First-principles data

With transition-state theory on r2SCAN+rVV10, we obtain for the reaction O-H* + Hf(NMe2)4 → O-Hf(NMe2)3* + HNMe2 (Hf(NMe2)4 = tetrakis(dimethylamido)hafnium) at a full inhibitor layer of acetic acid (bound by AcOH + OH* → C2H3O2* + H2O; 0.7 per nm²) on methyl-terminated amorphous SiO₂ with residual OH (2.8 Si-CH₃ and 1.4 OH per nm²), a model of SiOCH (1.45 nm² supercell, gas pressure 10 Pa) (remark: not checked against measurements; from a constrained structure, not a true saddle; one patch of a glass that a learned potential made; the slab may have a lower form; the top may be a constrained point on the way into the layer; with estimated vibrations) a log10 of the net turnover frequency in s⁻¹ at 150 °C, neglecting competing reactions of -3.9, a log10 of the net turnover frequency in s⁻¹ at 250 °C, neglecting competing reactions of -4.2 and a log10 of the net turnover frequency in s⁻¹ at 350 °C, neglecting competing reactions of -4.3. With transition-state theory on r2SCAN+rVV10, we obtain for the reaction [C4H10O3P]H* + Hf(NEtMe)4 → [C4H10O3P]Hf(NEtMe)3* + HNEtMe (Hf(NEtMe)4 = tetrakis(ethylmethylamido)hafnium) at a full inhibitor layer of butylphosphonic acid (bound by BuPO3H2 → PC4H10O3* + ½ H2; 5.4 per nm²) on pristine W(110) (1.48 nm² supercell, gas pressure 10 Pa) (remark: not checked against measurements; from a constrained structure, not a true saddle; the final products' energy is unknown; with estimated vibrations) a log10 of the net turnover frequency in s⁻¹ at 150 °C, neglecting competing reactions of -67.7, a log10 of the net turnover frequency in s⁻¹ at 250 °C, neglecting competing reactions of -56.2 and a log10 of the net turnover frequency in s⁻¹ at 350 °C, neglecting competing reactions of -48.3. Calculations on the reaction O-[C4H12NSi]* + MoO2Br2 → O-MoOBr2(O[C4H12NSi])* at a full inhibitor layer of bis(dimethylamino)dimethylsilane (bound by SiMe2(NMe2)2 + H* → SiC4H12N* + C2H7N; 1.8 per nm²) on amorphous Al₂O₃ surface with an OH density of 7.2 nm⁻² (1.11 nm² supercell, gas pressure 10 Pa) with transition-state theory on r2SCAN+rVV10 (remark: not checked against measurements; from a constrained structure, not a true saddle; one patch of a glass that a learned potential made; the product can fall back, so it assumes a further step that takes 1 s; the slab has a lower form; with estimated vibrations) yield a log10 of the net turnover frequency in s⁻¹ at 250 °C, neglecting competing reactions of -11.9, a log10 of the net turnover frequency in s⁻¹ at 400 °C, neglecting competing reactions of -9.4 and a log10 of the net turnover frequency in s⁻¹ at 550 °C, neglecting competing reactions of -8.8. With transition-state theory on optB88-vdW//r2SCAN+rVV10, we obtain for the reaction [C5H14NSi]* + HfCp(OMe)3 → OMe* + [C5H14NSi]Hf(C5H5)(OMe)2* (HfCp(OMe)3 = (cyclopentadienyl)trimethoxohafnium) at a full inhibitor layer of (dimethylamino)trimethylsilane (bound by SiMe3(NMe2) → SiC5H14N* + ½ H2; 1.9 per nm²) on pristine Ru(0001) (1.57 nm² supercell, gas pressure 10 Pa) (remark: not checked against measurements; an unconfirmed saddle; the product can fall back, so it assumes a further step that takes 1 s; with estimated vibrations) a log10 of the net turnover frequency in s⁻¹ at 150 °C, neglecting competing reactions of -25.0, a log10 of the net turnover frequency in s⁻¹ at 250 °C, neglecting competing reactions of -24.0 and a log10 of the net turnover frequency in s⁻¹ at 350 °C, neglecting competing reactions of -23.3. Calculations on the reaction [C2H4S2]H* + MoO2Cl2 → [C2H4S2]MoO2Cl* + HCl at a full inhibitor layer of 1,2-ethanedithiol (bound by ethanedithiol + NH2* → C2H5S2* + NH3; 3.4 per nm²), less one molecule per cell, on amorphous Si₃N₄ with 4.3 NH₂ and 4.3 NH per 100 Å² of surface (1.16 nm² supercell, gas pressure 10 Pa) with transition-state theory on HSE06-D3(BJ)//r2SCAN+rVV10 (remark: not checked against measurements; its edge-sharing tetrahedra may be unusually reactive; one patch of a glass that a learned potential made; the reference layer relaxed to a lower form; the slab has a lower form; with estimated vibrations) yield a log10 of the net turnover frequency in s⁻¹ at 250 °C, neglecting competing reactions of -1.1, a log10 of the net turnover frequency in s⁻¹ at 400 °C, neglecting competing reactions of -1.0 and a log10 of the net turnover frequency in s⁻¹ at 550 °C, neglecting competing reactions of -0.9.